DFT results

Formula, Space group, Case, Functional, Computed Eg^dir [eV], expt.
cotunnite HfO2, Pnma, "(010) surface, 4.9 Å film", hybrid DFT (HSE06), 6.365, bulk HfO2 (phase not stated): smallest direct gap 5.9 eV